InCm2SbO7 (space group Imma, no. 74) / DFT (r2SCAN) / main component V_zz of the EFG tensor at In: 9.77 ×10²¹ V/m² / EFG asymmetry parameter η at the In site: 0.93 / magnitude of e²qQ/h at the In site: 182 MHz / position of the highest-frequency peak in the indium NQR spectrum: 28.2 MHz / main component V_zz of the EFG tensor at Sb: 11.8 ×10²¹ V/m² / EFG asymmetry parameter η at the Sb site: 0.33